Computed values

formula, symmetry, method, remark, static dielectric constant
Li6NCl3, P-3m1, PBEsol, -, 10.3
MgZn₅GeO₈, No. 71, PBEsol, -, 15.9
MgLi₂SiSe₄, No. 121, PBEsol, -, 7.5
PbSbO₂I, No. 63, PBEsol, -, 27.5
ZnAlPS, No. 160, PBEsol, -, 9.9
Na2In2AsP, P-1, PBEsol, doubtful, 19.1
Rb₄NaAgLi₂Te₄, No. 121, PBEsol, -, 9.2
ordered LaCsSe₀.₇₅S₀.₂₅Te, No. 160, PBEsol, -, 13.1
MgZnGeO₄, No. 74, PBEsol, -, 10.6
Ca3SO5, Imm2, PBEsol, -, 11.0
CuAgAl₂S₃Te, No. 1, PBEsol, doubtful, 9.6
Cd₅PbS₆ (cadmium lead sulfide), No. 12, PBEsol, doubtful, 40.1
Ag₂In₂GeO₆, No. 12, PBEsol, doubtful, 8.4
ordered Sn₀.₅Ge₀.₅N, No. 46, PBEsol, -, 28.1
Cs₂PtHgBr₆ (cesium platinum mercury bromide), No. 139, PBEsol, doubtful, 15.9
ZnIn₂Se₂S₂, No. 35, PBEsol, doubtful, 11.0
CuAsO2, C2, PBEsol, -, 8.9
Te₃SeO₈, No. 5, PBEsol, -, 38.5
SrCaCdP₂ (strontium calcium cadmium phosphide), No. 36, PBEsol, doubtful, 17.7
Rb₂MgCl₂Br₂, No. 139, PBEsol, -, 6.9
Mg₆Se₄TeS, No. 8, PBEsol, -, 7.4
RaSr3S4, Cmmm, GAM, -, 14.5
ScCuSeS, No. 8, PBEsol, -, 21.4
Cu4Al2InGaO8, C2/m, PBEsol, doubtful, 10.0
Be₃HgTeS₃, No. 160, PBEsol, doubtful, 11.0
BeHgS2, Pmn21, PBEsol, doubtful, 13.3
Ba2Hf3O8, C2/m, PBEsol, -, 15.5
CaPtO₃ (calcium platinum oxide), No. 182, PBEsol, -, 10.1
Ca₄Po₃Te, No. 221, PBEsol, doubtful, 13.4
SnSiN2, Ima2, PBEsol, -, 30.5
Li6P2Te3Se5, P1, r2SCAN, -, 7.5
ordered Sc₀.₂₅Ga₀.₂₅Al₀.₂₅In₀.₂₅N, No. 6, r2SCAN, -, 10.8